Crystal; Case; Theory; Shift of the vacuum level from the unmodified surface (against the potential deep in the slab) [eV]
pristine monoclinic ZrO₂(-111) slab after adding 1.5 HCl per nm² as adsorbate; 1.33 nm² slab cell; RPBE//r²SCAN+rVV10; 0.18